First-principles data

GaIn3Te4 (space group I-42m) by r2SCAN+rVV10 -> permittivity at 633 nm (ε1) 21, permittivity at 633 nm (ε2) 6.9
Cu4TeSe2S (space group I-4) by r2SCAN -> permittivity at 633 nm (ε1) -5.9, permittivity at 633 nm (ε2) 1.5
In2La4O (space group I4/mmm) by r2SCAN -> permittivity at 633 nm (ε1) -0.78, permittivity at 633 nm (ε2) 15
Ga4AgPt3La2 (space group P-4m2) by r2SCAN -> permittivity at 633 nm (ε1) -7.4, permittivity at 633 nm (ε2) 13
Hf3ZnIn2 (space group P4/mmm) by r2SCAN -> permittivity at 633 nm (ε1) 2.5, permittivity at 633 nm (ε2) 16
GaY4PTe2 (space group P2/m) by r2SCAN+rVV10 -> permittivity at 633 nm (ε1) 4.6, permittivity at 633 nm (ε2) 7.3
Ca4Ni3Bi8 (space group P-4m2) by r2SCAN+rVV10 -> permittivity at 633 nm (ε1) -8.8, permittivity at 633 nm (ε2) 7.9
GaRh2CaGe (space group P4/nmm) by r2SCAN -> permittivity at 633 nm (ε1) -6.0, permittivity at 633 nm (ε2) 16
Sn2Nb3HfC2 (space group P3m1) by r2SCAN -> permittivity at 633 nm (ε1) 0.31, permittivity at 633 nm (ε2) 17
Ru2LaGe2 (space group I4/mmm) by r2SCAN -> permittivity at 633 nm (ε1) 6.6, permittivity at 633 nm (ε2) 18
InTi2N (space group R-3m) by r2SCAN -> permittivity at 633 nm (ε1) 5.0, permittivity at 633 nm (ε2) 20
ZrNb2C2 (space group Immm) by r2SCAN -> permittivity at 633 nm (ε1) 5.4, permittivity at 633 nm (ε2) 18
GaZnAg2Ca4 (space group R-3m) by r2SCAN -> permittivity at 633 nm (ε1) -5.0, permittivity at 633 nm (ε2) 3.9
Sn2CuIr (space group P-3m1) by r2SCAN -> permittivity at 633 nm (ε1) -6.3, permittivity at 633 nm (ε2) 20
SnRh6Ba2As (space group R-3) by r2SCAN -> permittivity at 633 nm (ε1) -1.2, permittivity at 633 nm (ε2) 22
AlCu2RuSc4 (space group R-3m) by r2SCAN -> permittivity at 633 nm (ε1) 3.9, permittivity at 633 nm (ε2) 16
AlZn2Pt3 (space group Cmmm) by r2SCAN -> permittivity at 633 nm (ε1) -5.4, permittivity at 633 nm (ε2) 11
Ir2MgLa3 (space group Ibam) by r2SCAN -> permittivity at 633 nm (ε1) -3.0, permittivity at 633 nm (ε2) 11
Pt8Sr2Ge (space group Amm2) by r2SCAN -> permittivity at 633 nm (ε1) -6.7, permittivity at 633 nm (ε2) 23
Y4SiAsS2 (space group P2/m) by r2SCAN -> permittivity at 633 nm (ε1) 5.5, permittivity at 633 nm (ε2) 8.0
Ga7Cu2Y3 (space group R-3m) by r2SCAN -> permittivity at 633 nm (ε1) 2.1, permittivity at 633 nm (ε2) 35
Al2Zn3 (space group Fddd) by r2SCAN -> permittivity at 633 nm (ε1) -34, permittivity at 633 nm (ε2) 57
W4Ir5Ga (space group P4/mmm) by r2SCAN -> permittivity at 633 nm (ε1) 5.4, permittivity at 633 nm (ε2) 30
BiSnIn2Au4 (space group Fmmm) by r2SCAN -> permittivity at 633 nm (ε1) -25, permittivity at 633 nm (ε2) 26
Ni2AuSn4 (space group R-3m) by r2SCAN -> permittivity at 633 nm (ε1) -2.4, permittivity at 633 nm (ε2) 25
SnAlLa2 (space group Amm2) by r2SCAN -> permittivity at 633 nm (ε1) 8.0, permittivity at 633 nm (ε2) 16
Bi2Sn3In7 (space group P2/m) by r2SCAN -> permittivity at 633 nm (ε1) -34, permittivity at 633 nm (ε2) 22
ZnAu (space group P213) by r2SCAN -> permittivity at 633 nm (ε1) -18, permittivity at 633 nm (ε2) 23
AlIrRuSc (space group F-43m) by r2SCAN -> permittivity at 633 nm (ε1) 8.4, permittivity at 633 nm (ε2) 17
Zr4TiZn (space group Cmmm) by r2SCAN -> permittivity at 633 nm (ε1) -2.5, permittivity at 633 nm (ε2) 26
Y2ZrInN (space group P4/mmm) by r2SCAN -> permittivity at 633 nm (ε1) 7.0, permittivity at 633 nm (ε2) 21
GaIrHf2 (space group P21/m) by r2SCAN -> permittivity at 633 nm (ε1) 5.2, permittivity at 633 nm (ε2) 19